First-principles data

Calculations on double perovskite TiMgLa2O6 with r2SCANh yield a calculated band gap of 4.64 eV.
Calculations on Ta3C (C2/m) with r2SCAN meta-GGA yield a bulk modulus B of 240 GPa.